Computed values

compound  symmetry  functional  mean net atomic charge of Ni from Bader analysis [e]  mean net atomic charge of Cu from Bader analysis [e]  mean net atomic charge of Zn from Bader analysis [e]
monoclinic Ni₃Cu₂Zn₄  No. 12  r2SCAN  -0.22  -0.09  0.21